Compound; Space group; System; Theory; Remark; Result
(V_O + F) complex near the SiO2/4H-SiC interface, polar faces; -; 2.6 Å into the amorphous SiO2 from interface 1, the Si face, (0001), of 4H-SiC against SiO2; HSE06 hybrid DFT; "one site in one model; the carrier is trapped on other atoms nearby; not checked against measurements"; binding energy Eb referenced to an isolated F atom, positive for a bound state, with the defect charge unchanged at +1 6.35 eV
SiH3SiHSiH3 on Si-terminated tetragonal WSi2(112) in the presence of preadsorbed tungsten (18.5 × 10¹⁴ atoms/cm²); -; 1.24 nm² cell; r2SCAN+rVV10//rev-vdW-DF2; "the same calculation in rev-vdW-DF2 missed its lab check on clean surfaces; an adsorbate has partly split; an adsorbed state may be short-lived; the layer is metastable"; "formation energy relative to SiH4(g) and H2(g) -6.18 eV; ΔE_ads relative to the clean surface (positive = weaker adsorption) -5.03 eV"
extra hydrogen atom in an interstitial position near the boundary between Al2O3 (amorphous) and MoS2 (monolayer); -; 0.1 Å into the monolayer MoS2 from interface 2, bonded to 1 O at charge +1, bonded to 1 Al at charge -1; HISS; "one site in one model; includes a wider rearrangement of the stack; not converged with the cell's size; its depth differs with its charge; the same calculation in HSE06 missed its lab check"; effective U for charge state 0 -0.94 eV
(-111) facet of monoclinic HfO2 with an added HCl loading of 3.1 per nm² on the formerly bare surface; -; recoil ejection of HfCl from the surface, kick along the outward normal to the group HfCl as a whole, which has 5 Hf-O bonds to the surface and whose Hf lies 2.47 Å below the highest atom, 1.31 nm² cell at 0 K, one trajectory after a recoil of 25.35 eV, the departing fragment being the kicked atoms with any ligands that hung on them, less any that have broken away; r2SCAN molecular dynamics; -; "departing fragment's kinetic energy normal to the surface at 277.3 fs 1.52 eV; departing fragment's kinetic energy normal to the surface at 317.8 fs 1.74 eV"
bare TiN (100) substrate; -; "Cl atom (in Cl2Ti; bonded to Ti, and to Ti of the surface; one of 2 alike) of the adsorbed product of the step TiCl3* → TiCl2* + Cl* (earlier: TiCl4 dissociates at its bond to Cl), coverage 0.86 per nm²"; PBEsol ΔSCF on r2SCAN+rVV10 geometries; "not checked against measurements; the product may have lower forms"; ΔBE(Cl 2p3/2) vs. Cl bonded to Ti in TiCl4(g) (adsorbate-free surface work function Φ added) -3.76 eV
amorphous gallium zinc oxide with an atomic Ga:Zn ratio of 5:1; -; "Ga atom (neighbours O at 1.83, 1.84, 1.86 and 1.87 Å; nearest metal Ga at 3.06 Å; 2.59 Å from the defect) at interstitial H (charge 0; as unbonded H; nearest metals Zn at 2.4 Å, Ga at 2.6 Å, Ga at 2.7 Å, Ga at 2.7 Å and Ga at 2.8 Å)"; HSE06 on r2SCAN geometries; "a learned potential made the glass; this method's Ga and In couplings were 30 to 70% too small in two measured radicals; the isotropic part lacks core polarization; this form is never the stable one in HSE06"; "isotropic ⁶⁹Ga hyperfine interaction A_iso -40.9 MHz; ⁶⁹Ga principal HFCC (smallest in magnitude) -39.2 MHz; principal value of A(⁶⁹Ga) with the second-largest magnitude -41.5 MHz; largest-magnitude principal component of the gallium-69 hyperfine interaction -42.1 MHz"
amorphous Ta2O5; -; reaction Ta-O + CH3OH → Ta-OCH3 + H-O of one molecule with one Ta-O bond, at one 2.03 Å bond picked as typical, with the attacked Ta bonded to 6 O, and the leaving O to 3 Ta at angles of 130° and 135° to the bond; transition-state theory on r2SCAN+rVV10; "not checked against measurements; a learned potential made the glass; other bonds change too; may be several orders of magnitude too high; the search is unsure in glasses with a metal; includes the molecule's move from another atom, where it may react more easily; the attacked bond doesn't fully break; no tunnelling or back reaction"; log10 of the reaction rate constant k in s⁻¹ at 25 °C, starting from the molecular precursor state beside the bond -13.4
amorphous Si4O5N2; -; reaction Si-N + HCl → Si-Cl + H-N of one molecule with one Si-N bond, at one 1.84 Å bond picked for a low product, with the attacked Si bonded to 3 O and 1 N, and the leaving N to 3 Si at angles of 110° and 142° to the bond; rev-vdW-DF2 on r2SCAN+rVV10 geometries; "barely checked against measurements; a learned potential made the glass; probably about 0.2 eV too low, to judge by coupled cluster on molecules"; "saddle-point energy (isolated molecule + pristine glass taken as zero) 1.74 eV; transition-state energy above the molecule's lowest state beside the bond 0.14 eV"
Al-doped wurtzite CdS (P6₃mc) with 6.25% of the Cd sites replaced by Al (1.2×10²¹ cm⁻³); -; periodic array of neutral dopants, at the undoped r2SCAN+rVV10 lattice, no spin-orbit coupling; LAK on r2SCAN geometries; the same calculation in HSE06 missed its lab check; "electron optical effective mass 0.521 m₀; ωp (unscreened) 1.82 eV"
(CH3)3CNH2* → CH3C(CH2)(CH3)NH2* + H* on Rh(111) precovered with 6.0 Cl/nm²; -; 1.01 nm² cell; harmonic transition-state theory on r2SCAN+rVV10//rev-vdW-DF2; "the same calculation in rev-vdW-DF2 missed its lab check on clean surfaces' barriers; the barrier may be too high, as the path starts above the reactants' lowest state; any barrier to entering the layer is left out; the slab's lower magnetic state isn't used; may be too fast, as any rise to the separated fragments isn't counted"; log₁₀ of the reaction probability per gas-surface collision at 300 °C, without blocking by the layer -0.1
amorphous In-Zn oxide (In:Zn = 1:2); -; "O atom (bonded to 1 In and 3 Zn; 3.30 Å from the defect) at interstitial H (charge -1; as H on metal; nearest metals Zn at 1.6 Å, In at 1.9 Å, Zn at 2.1 Å, Zn at 2.6 Å and Zn at 3.2 Å)"; r2SCAN meta-GGA; "such values missed their lab check; a learned potential made the glass; usually not the lowest form at this charge"; "C_Q(¹⁷O) -2.52 MHz; quadrupolar asymmetry parameter ηQ 0.28"
B diffusion along the coincidence interface of Cu(111) with bcc Ta(110); -; matched at 14:10 surface cells, rotated by 10.2°, Ta strained by 3.1% and -2.7%; DFT (PBEsol); "the same calculation in r2SCAN missed its lab check; an idealized interface"; energy change on segregation from the lowest-energy site in bulk Cu (negative if energetically favourable) -1.79 eV
disilicon dinitride oxide; #36; Ti_Si defect, net spin 2 μB at charge -2 and 1 μB at charge -3, in a metastable form at charge -2; r2SCAN meta-GGA; "one charge is never the lowest (negative U); a lower electronic state was found; such barriers missed their lab check, and real ones can be far lower"; "classical electron trapping barrier from configuration-coordinate potential energy curves, defect charge -2 before capture 0.25 eV; activation barrier for capture of an electron at charge -2, Marcus model 0.34 eV; ΔEb for h⁺ capture (Marcus), initial charge state -3 1.15 eV"
ordered Hf0.5Zr0.5O2; #7; Rh_Hf defect, net spin 0 μB at charge -1 and 1 μB at charge -2; r2SCAN meta-GGA; "the host also self-traps holes; such energies were too low in their lab check"; "vertical photoluminescence energy for hole capture at charge -2 1.60 eV; optical ionization energy (vertical) for hole detrapping from charge -1 4.18 eV"
pristine rutile SnO2(110); -; etch step SOCl2(g) → Cl (on 1 Sn) + SOCl (on 1 O and 1 Sn) (SOCl2 breaking its S-Cl bond), 1.29 nm² cell; HSE06-D3(BJ)//r2SCAN+rVV10; sensitive to the slab's thickness; "calculated pre-reaction bandgap of the thin slab with surface states 2.37 eV; highest occupied level of the slab relative to the vacuum level before reaction -8.66 eV; E_LUMO − E_vac of the slab before reaction -6.29 eV; calculated thin-slab band gap including surface states with the products adsorbed 2.17 eV"
excess Ir atom in non-crystalline LaAlO3; -; Fermi level at mid-gap; r2SCAN meta-GGA; "not checked against measurements; a learned potential made the glass"; equilibrium charge state 1 e
gaseous IrOCl2; -; name: dichlorooxoiridium; G0W0@ωB97X-D3(BJ)//ωB97X-D3(BJ); not checked against measurements; "IE of occupied level 7, numbered from the top with degenerate levels merged 12.7 eV; IE of occupied level 8, numbered from the top with degenerate levels merged 13.0 eV; IE of occupied level 9, numbered from the top with degenerate levels merged 13.4 eV; IE of occupied level 10, numbered from the top with degenerate levels merged 13.6 eV; IE of occupied level 11, numbered from the top with degenerate levels merged 14.4 eV; IE of occupied level 12, numbered from the top with degenerate levels merged 15.2 eV"
the aqueous cleavage of the Si-C bond of Si(OH)3-CH3 (a cluster model of a low-k organosilicate) by OH⁻; -; 4 further explicit waters, etchant at 1 mol/L, associative path; r2SCAN-D4/SMD//B3LYP-D4; "this method missed its lab check; B3LYP-D4 and ωB97M-V disagree, so the saddle may be misplaced"; "ΔG‡(25 °C, largest rise from reactants or any earlier minimum) 137.8 kJ/mol; log10(k_Eyring/s⁻¹) per bond at 25 °C with 1 mol/L etchant -11.4"
Zn2SnO4 (P4122) with Hf at 3.1×10²¹ cm⁻³ on 12.5% of Zn sites; -; periodic array of neutral dopants, site beside 6 O, at the undoped r2SCAN lattice, site symmetry 1, no spin-orbit coupling; HSE06 on r2SCAN geometries; "not checked against measurements; another form is close in energy, and other methods may prefer it; the conduction band edge is ill-defined"; "conduction band edge shift ΔEc on doping (lowest split level) -1.247 eV; spectral weight of the lowest level of the split conduction band edge 60 %; change in energy on doping of the second-lowest level arising from the conduction band edge splitting 1.118 eV; spectral weight (split conduction band edge, 2nd-lowest level) 33 %"
O2 adsorption complex on clean Ni(100); -; coverage 1.04 per nm², intact; rev-vdW-DF2; "the same calculation in r2SCAN+rVV10 missed its lab check; at best metastable, as a reacted form is lower in r2SCAN+rVV10"; ΔE_ads (negative means binding) -1.05 eV
gas-phase protolysis Rh(EtCp)(cod) + HCl → Rh(cod)Cl + EtCpH; -; EtCpH: 1-ethylcyclopentadiene, cod: 1,5-cyclooctadiene; r2SCAN-D4//ωB97X-D3(BJ); "the same calculation in ωB97M-V missed its lab check on activation energies; the saddle lies below the separated products"; ΔH‡(298 K) relative to separated reactants on the singlet surface 46.3 kJ/mol
wurtzite zinc(II) oxide; #186; Si_Zn-Ag_Zn pair, charge +2, spin 1/2, about C1 symmetry, nucleus: Si with 4 O at 1.63 to 1.67 Å, part of the defect, 3.59 Å from the atom with the most spin; r2SCAN on HSE06 geometries; the isotropic part lacks core polarization; "Si-29 contact hyperfine constant 0.18 MHz; A_dip(²⁹Si) (A∥ = A_iso + 2A_dip) -0.18 MHz"
reaction Ni(tmeda)Cl2* → Ni(CH3N(CH2)CH2CH2N(CH3)CH3)Cl2* + H* on Al/Ni-terminated NiAl(110) precovered with 7.3 CH3 per nm²; -; 1.64 nm² cell, tmeda: tetramethylethylenediamine; RPBE//rev-vdW-DF2; "any barrier to entering the layer is left out; may be bound too weakly, as this method favours another spin; further bonds break past the saddle"; transition-state energy relative to the gas-phase reactant 2.40 eV
F-doped amorphous In-Zn-O (one F_O, In:Zn = 5:1); -; at an O site originally bonded to Zn at 1.86 Å, Zn at 1.98 Å, In at 2.04 Å; HSE06 hybrid DFT; "a learned potential made the glass; not checked against measurements; one site in one model"; Fermi level, counted upwards from the conduction band minimum, at which the ion takes two electrons and parts into a neutral O vacancy and a distant ion (charge +1) 0.41 eV
α-AlF3(01-12) at its sixfold-coordinated site; -; ligand transfer F* + HI → I* + HF, which hands I to a top Al atom (originally bonded to 6 F), 1.92 nm² cell; r2SCAN+rVV10; "this method missed its lab check on barriers; a higher saddle may lie on the way; the barrier may be largely the molecule's release from another site"; "E(TS) − E(adsorbed state) 1.13 eV; transition state energy with respect to the separated reactants 0.28 eV; reverse activation barrier relative to the adsorbed products 1.39 eV; highest overall barrier between any state and a later state, with the desorption step counted 1.62 eV"
gaseous SnF3(OH); -; name: trifluoro(hydroxo)tin; binary-encounter-Bethe (BEB) theory on Hartree-Fock orbitals with an ωB97M-V threshold; this method missed its lab check; maximum total EI cross section 7.07 Å²
GaAl3P4; P-43m; Y on Ga's site, an ordered alloy; DD-RSH-CAM; -; "shortest Y–P bond length, q = 0 2.64 Å; Y displacement from the ideal lattice site, charge state 0 0.03 Å"
pristine Al(111); -; "Mo atom (in F4Mo; bonded to 4 F, and to Al of the surface) of reacted MoF6 (split into F4Mo (on Al) and 2 × F (on Al)), coverage 0.91 per nm²"; PBEsol ΔSCF on r2SCAN+rVV10 geometries; "not checked against measurements; other products may be lower; less sure for a transition metal in a compound"; XPS chemical shift of Mo 3d5/2 vs. Mo bonded to 6 F in MoF6(g) (adsorbate-free surface work function added) -10.41 eV
O-modified Ge(100) (3.1 O atoms/nm² added to the clean p(2×2) buckled-dimer surface); -; recoil ejection of O from the surface, kick along the outward normal to the O atom, which has 2 O-Ge bonds to the surface and lies 0.13 Å below the highest atom, 1.28 nm² cell at 0 K, one trajectory after a recoil of 7.963 eV; r2SCAN molecular dynamics; -; "outward normal displacement of O at t = 66.34 fs 3.54 Å; outward normal displacement of O at t = 86.48 fs 4.06 Å"
aqueous ScCl2(H2O)-OSc(OH)2(H2O) + HCl reaction (Sc–O cleavage, Sc2O3 cluster model); -; 3 further explicit waters, etchant at 1 mol/L, its parts already together, an alternative to the lowest path found, a path on which the metal first binds the new group; ωB97M-V/C-PCM//B3LYP-D4; "this method missed its lab check; the metal has fewer neighbors than in many solids, so may react far more easily than its film; the metal may hold too few waters; ωB97M-V's barriers on metals are below measured ones; forms with a further bridge, which can be much lower, were left out"; ΔG‡(25 °C, largest rise from reactants or any earlier minimum) 71.3 kJ/mol
HfO2 (polar orthorhombic Pca2₁) doped with Sr on 6.25% of the cation sublattice and charge-balanced by vacancies on 3.12% of O sites; -; (001) film at +2% biaxial strain, one quasi-random Hf30Sr2O62 cell, lowest unconstrained path found for polarization reversal in 32 formula units; r2SCAN+rVV10; -; "volume per cation site at the transition state 34.66 Å³; calculated Eg (at the transition state) 4.37 eV"
Ge-H scission in the SiGe cluster model GeH(SiH3)2-H by H2O, assisted by H3PO4, in water; -; 3 further explicit waters, etchant at 1 mol/L, direct path with no adduct; r2SCAN-D4/SMD//B3LYP-D4; "this method missed its lab check; ωB97M-V's barriers for Ge and SiGe are far above those from measured etch rates"; "ΔG‡(25 °C, largest rise from reactants or any earlier minimum) 139.3 kJ/mol; log10(k_Eyring/s⁻¹) per bond at 25 °C with 1 mol/L etchant -11.6"